Calculated properties

Task: estimate the rVV10 result for MgZnPb₂Br₈ (#12) ([010] axis strained by -4.5%, remaining dimensions unchanged).
Answer: lowest optical phonon frequency at Γ (imaginary shown as negative) 22.89 cm⁻¹

Q: What does rVV10 give for 1T-SnSe₂ (+1.5% [11̄00] uniaxial strain)?
A: The lowest optical phonon frequency at Γ (imaginary shown as negative) is 117.7 cm⁻¹.

Q: What does DFT (r2SCAN) give for Na3SbSe4 (I-42m)?
A: The lowest optical phonon frequency at Γ (imaginary shown as negative) is 35.64 cm⁻¹.

Task: estimate the hybrid DFT (HSE06) result for ZrAl2 (P6/mmm) (-4.5% uniaxial strain along [1-100]).
Answer: lowest optical phonon frequency at Γ (imaginary shown as negative) 134.7 cm⁻¹

Task: estimate the hybrid DFT (HSE06) result for Sr₇CaP₄ (#160).
Answer: lowest optical phonon frequency at Γ (imaginary shown as negative) 66.26 cm⁻¹

Q: What does PET-OMAD-S (machine-learned potential) give for HfNb₃Ru₂N₆ (#156)?
A: The lowest optical phonon frequency at Γ (imaginary shown as negative) is -178.7 cm⁻¹.

Q: What does SevenNet-0 (machine-learned potential) give for LaCuO (P4/nmm) (on the lattice of LaAuO)?
A: The lowest optical phonon frequency at Γ (imaginary shown as negative) is -84.57 cm⁻¹.

Task: estimate the DFT (r2SCAN) result for K4Na2PAs (P-6m2) (on the lattice of K4Na2PSb).
Answer: lowest optical phonon frequency at Γ (imaginary shown as negative) 59.39 cm⁻¹

Task: estimate the hybrid DFT (HSE06) result for Mn₃Al₂Sn (#164) (remark: doubtful: it relaxed to a cell whose proportions differ from the given one's by over 8%).
Answer: lowest optical phonon frequency at Γ (imaginary shown as negative) 86.57 cm⁻¹

Task: estimate the hybrid DFT (HSE06) result for ScZrTi2As2 (I4mm) (on the lattice of ScZrTi2Sb2).
Answer: lowest optical phonon frequency at Γ (imaginary shown as negative) 111.3 cm⁻¹

Task: estimate the PET-OMAD-S (machine-learned potential) result for Si₂CSn (#42) (ε_biax = +3% in the (010) plane).
Answer: lowest optical phonon frequency at Γ (imaginary shown as negative) 143.7 cm⁻¹

Task: estimate the DFT-PBEsol result for FeAuBi3 (P21/m).
Answer: lowest optical phonon frequency at Γ (imaginary shown as negative) 32.96 cm⁻¹

Task: estimate the GFN1-xTB (tight binding) result for NbSi3CGe3 (Pmm2).
Answer: lowest optical phonon frequency at Γ (imaginary shown as negative) 68.23 cm⁻¹

Task: estimate the PET-MAD-S 1.6+D3(BJ) (machine-learned potential) result for InAl₃Sb₂As₂ (#8) (ε_biax = +1.6% in the (010) plane).
Answer: lowest optical phonon frequency at Γ (imaginary shown as negative) 43.72 cm⁻¹

Task: estimate the DFT-PBEsol result for HfSnS₂Se₂ (#44).
Answer: lowest optical phonon frequency at Γ (imaginary shown as negative) 29.94 cm⁻¹

Q: What does DFT (r2SCAN) give for TlInS (#63)?
A: The lowest optical phonon frequency at Γ (imaginary shown as negative) is 27.18 cm⁻¹.

Task: estimate the optB88-vdW result for Sn₂PtSSe₅ (#156).
Answer: lowest optical phonon frequency at Γ (imaginary shown as negative) 13.26 cm⁻¹

Task: estimate the DFT-PBEsol result for PbMg₅Se₆ (#12).
Answer: lowest optical phonon frequency at Γ (imaginary shown as negative) 67.29 cm⁻¹, relative permittivity εr (electronic contribution, averaged over directions) 8.294 and n∞ (orientational average) 2.880

Q: What does WC give for BaCaS₂ (#166) (+1.6% (0001) biaxial strain, out-of-plane dimension fixed)?
A: The lowest optical phonon frequency at Γ (imaginary shown as negative) is 105.5 cm⁻¹.

Q: What does DFT (r2SCAN) give for CoPdAg2In (P3m1)?
A: The lowest optical phonon frequency at Γ (imaginary shown as negative) is 92.73 cm⁻¹.

Q: What does DFT (r2SCAN) give for CdSe (#136)?
A: The lowest optical phonon frequency at Γ (imaginary shown as negative) is 11.40 cm⁻¹.

Task: estimate the DFT-PBEsol result for TiNbSi₄ (#22).
Answer: lowest optical phonon frequency at Γ (imaginary shown as negative) 183.4 cm⁻¹, electron-phonon interaction constant lambda 0.194 and conduction-electron mean free path at 300 K 20.02 nm

Q: What does MACE-MPA-0 (machine-learned potential) give for Heusler TiFe2Sn (Fm-3m) (+3.6% shear strain between [001] and [110])?
A: The lowest optical phonon frequency at Γ (imaginary shown as negative) is 219.7 cm⁻¹.

Q: What does DFT (LDA) give for Mg₂Ga₂S₅ (#164)?
A: The lowest optical phonon frequency at Γ (imaginary shown as negative) is 43.34 cm⁻¹.

Q: What does DFT (LDA) give for HgF (#139) (at p = 2 GPa) (remark: doubtful: it relaxed to a cell whose proportions differ from the given one's by over 8%)?
A: The lowest optical phonon frequency at Γ (imaginary shown as negative) is 37.05 cm⁻¹.

Task: estimate the hybrid DFT (HSE06) result for AlB2-type ScZn₂.
Answer: lowest optical phonon frequency at Γ (imaginary shown as negative) 114.7 cm⁻¹

Q: What does DFT (r2SCAN) give for K₄SnGeSe₂Te₂ (#6)?
A: The lowest optical phonon frequency at Γ (imaginary shown as negative) is 34.01 cm⁻¹, the relative permittivity εr (electronic contribution, averaged over directions) is 5.889 and the n∞ (orientational average) is 2.427.

Task: estimate the SevenNet-l3i5 (machine-learned potential) result for Ti₂CoGa (#216).
Answer: lowest optical phonon frequency at Γ (imaginary shown as negative) 93.61 cm⁻¹

Q: What does DFT-PBEsol give for GaAlAsSb (Pmc21) (-0.5% biaxial strain in the (100) plane)?
A: The lowest optical phonon frequency at Γ (imaginary shown as negative) is 44.69 cm⁻¹.

Q: What does DFT-PBEsol give for GeHfO₄ (#14)?
A: The lowest optical phonon frequency at Γ (imaginary shown as negative) is 54.01 cm⁻¹, the relative permittivity εr (electronic contribution, averaged over directions) is 4.825, the isotropic average of the lattice thermal conductivity tensor at 300 K is 6.034 W/m-K, the direction-averaged lattice contribution to the thermal conductivity at 300 K with every element isotopically pure is 6.074 W/m-K and the n∞ (orientational average) is 2.197.

Task: estimate the DFT-PBEsol result for Ba₃HgN₂O (#123).
Answer: lowest optical phonon frequency at Γ (imaginary shown as negative) 47.40 cm⁻¹

Task: estimate the AM05 result for zinc-blende GaAs (F-43m) (+6.75% shear strain between [001] and [110]).
Answer: lowest optical phonon frequency at Γ (imaginary shown as negative) 255.3 cm⁻¹